First-principles data

* YGeNO2 [Imma]: BEEF-vdW (remark: without LO-TO splitting) ω_max(Γ) 718 cm-1
* Pb7CdTe8 [Pmmm]: PBEsol (remark: without LO-TO splitting) ω_max(Γ) 122 cm-1
* Mg2Ni [I4/mcm]: SevenNet-l3i5 (machine-learned potential) (remark: without LO-TO splitting) ω_max(Γ) 271 cm-1
* rock-salt ScS [Fm-3m], [001] axis strained uniaxially by -1.5%: PBEsol (remark: without LO-TO splitting) ω_max(Γ) 358 cm-1
* Ti2Co3NiAl6 [I4mm], at 1.5 GPa: PBEsol (remark: without LO-TO splitting) ω_max(Γ) 390 cm-1
* Pd3NiSi2 [P-4m2]: PBEsol (remark: without LO-TO splitting) ω_max(Γ) 372 cm-1
* ScRhIr2 [P4/mmm]: SevenNet-0 (machine-learned potential) (remark: without LO-TO splitting) ω_max(Γ) 205 cm-1
* wurtzite-stannite Cu2CdSiSe4, [100] axis strained uniaxially by +2%: PET-OMat-S (machine-learned potential) (remark: without LO-TO splitting) ω_max(Γ) 389 cm-1